* CaH₄S₂Br₂ (C2/m): HSE06 hybrid DFT lowest zone-centre optic mode frequency (negative when imaginary) -260.1 1/cm
* PbCd₃Se₂S₂ (C2), under +3% shear between [001] and [010]: r2SCAN meta-GGA (remark: without LO-TO splitting) highest optical phonon frequency at Γ 286 1/cm
* Sn₃Si₂ (Imm2): SevenNet-l3i5 (machine-learned potential) lowest zone-centre optic mode frequency (negative when imaginary) 34.43 1/cm
* Na3VS2Se2 (Cmm2): HSE06 hybrid DFT (remark: doubtful: it includes the strain energy of another functional's geometry) formation energy per atom -1.06 eV/atom
* Ru, uniaxial strain ∥ [0001]: +3%, transverse dimensions constant: r2SCAN meta-GGA lowest zone-centre optic mode frequency (negative when imaginary) 181.8 1/cm
* KCaScF6 (P-6): DFT (PBEsol) formation energy per atom -3.65 eV/atom
* Al₄CO₄ (Cmc2₁), -0.5% biaxial strain parallel to (001): r2SCAN meta-GGA lowest zone-centre optic mode frequency (negative when imaginary) 157.6 1/cm, average high-frequency dielectric constant 3.140, n_avg (long-wavelength limit, mean over directions) 1.772; vs experimental value: unstrained Al4CO4 (orthorhombic): refractive index 1.985 (at 589 nm, least principal value)
* BaRh₂P₂ (I4/mmm): HSE06 hybrid DFT volume per atom 19.4 Å^3/atom
* MnPb₄ (Im3̄m): DFT-LDA electronic density of states near the Fermi level (within about 0.2 eV) 0.641 states/eV per atom, spin polarization around the Fermi energy -7.92 %, highest spin magnetic moment among all atomic sites 3.222 μ_B
* Zr₂AgAl (P4/mmm): HSE06 hybrid DFT electronic density of states near the Fermi level (within about 0.2 eV) 0.722 states/eV per atom, mean Fermi velocity ⟨v_F⟩ 3.964 10⁵ m/s
* Ge₃PbC₄ (Pm): GFN1-xTB (tight binding) (remark: without LO-TO splitting) highest optical phonon frequency at Γ 1156 1/cm
* Gd2In (P63/mmc): r2SCAN meta-GGA total magnetic moment per atom 5.11 Bohr magnetons per atom
* HgZn₄S₃Te₂ (Imm2): HSE06 hybrid DFT volume per atom 24.5 Å^3/atom
* MnNi7 (Fm-3m), -2.25% biaxial strain in the (001) plane, other dimensions held: MEAM (force field) lowest zone-centre optic mode frequency (negative when imaginary) 160.8 1/cm
* Zn₃InAlSe₅S (R3): PET-OMat-S (machine-learned potential) volume per atom 24.9 Å^3/atom
* TaRh2Zn (P4/mmm): HSE06 hybrid DFT volume per atom 14.6 Å^3/atom
* Pb₅CdS₅Se (P3m1), +1% [0001] uniaxial strain: HSE06 hybrid DFT volume per atom 26.0 Å^3/atom
* NaGeAs (P3m1): sX-LDA calculated minimum vertical band gap 0.933 eV
* CaHgF4 (P4/mmm): DFT (PBEsol) (remark: doubtful) hole effective mass (harmonic mean over directions) 4.721 m₀
* MgHgSe2 (I-42d): HSE06 hybrid DFT formation energy per atom -0.85 eV/atom
* MgLaScCd (F4̄3m), +1% [100] uniaxial strain: r2SCAN meta-GGA lowest zone-centre optic mode frequency (negative when imaginary) 95.41 1/cm
* Ni₂Ge (P6₃/mmc), -2% biaxial strain parallel to (0001): DFT (PBEsol) (remark: without LO-TO splitting) highest optical phonon frequency at Γ 333 1/cm
* Pt₅SiAs (P4/mmm): DFT (PBEsol) (remark: doubtful) lowest zone-centre optic mode frequency (negative when imaginary) 31.75 1/cm
* SrMg₂Zr₂O₇ (Imm2): r2SCAN meta-GGA (remark: without LO-TO splitting) highest optical phonon frequency at Γ 776 1/cm
* macedonite (PbTiO₃), -1% biaxial strain parallel to (110): evGW0@r2SCAN calculated minimum vertical band gap 4.080 eV
* In₄GaPAs₄ (R3m), +4.5% (0001) biaxial strain, out-of-plane dimension fixed: PET-OMat-S (machine-learned potential) lowest zone-centre optic mode frequency (negative when imaginary) 34.01 1/cm
* In₃Ga₂P₂Sb₃ (C2), +1.6% biaxial strain parallel to (010): HISS volume per atom 28.4 Å^3/atom
* Pb₄GeCSn₂ (R3m): rev-vdW-DF2 volume per atom 33.6 Å^3/atom
* Ti₆Al₂As (P6̄2m): HSE06 hybrid DFT calculated band-gap energy 0.00 eV
* Pb3Sn2S4Se (R3m): PET-OMAD-S (machine-learned potential) C44 45.72 GPa, Poisson's ratio (Hill) 0.296, polycrystalline longitudinal elastic wave velocity v_l 3.507 km/s, polycrystalline transverse sound velocity 1.889 km/s, θ_D from the mean sound velocity 213.6 K
* ZrSHCl (R3m): PET-OMat-S+D3(BJ) (machine-learned potential) lowest zone-centre optic mode frequency (negative when imaginary) 186.4 1/cm
* Mg₃BN₃ (P4/mmm): rSCAN calculated minimum vertical band gap 0.940 eV